{"formula": "Sn₂InAg₇Au₂", "sg": "Amm2", "xc": "GGA-PBE", "remark": "doubtful: it includes the strain energy of another functional's geometry", "alloy formation enthalpy from the Amm2 parent compounds Au₂Ag₇Sn₃ and Au₂Ag₇In₃ [meV/atom]": 4.707}